Si (silicon), Te<sub>Si</sub>–O<sub>i</sub> center, charge +2, C1 but nearly Cs symmetry, atom: the defect's O, with 2 Si as neighbours by r2SCAN -> on-site force constant along the stiffest axis (all other atoms fixed) 62.6 eV/Å², self-force constant along the middle principal axis with the rest of the lattice frozen 2.20 eV/Å², lowest eigenvalue of the single-atom Hessian (all other atoms frozen) 1.08 eV/Å²
monoclinic hafnia, Ti<sub>Hf</sub>–O<sub>i</sub> center, charge +2, C1 symmetry, atom: the defect's O, with 2 O, 1 Ti and 1 Hf as neighbours by r2SCAN -> on-site force constant along the stiffest axis (all other atoms fixed) 23.9 eV/Å², self-force constant along the middle principal axis with the rest of the lattice frozen 15.0 eV/Å², lowest eigenvalue of the single-atom Hessian (all other atoms frozen) 5.31 eV/Å²